First-principles data

1. SrSc₂ZrO₆ in P4/mmm: MACE-MPA-0 (machine-learned potential) lowest optical phonon at the zone centre (negative if imaginary) -247.0 cm⁻¹
2. ordered W₀.₂₅Mo₀.₇₅S₂, two-dimensional crystal, uniaxial strain of +1.5% parallel to the shortest primitive vector: GGA-PBEsol electron affinity 4.2 eV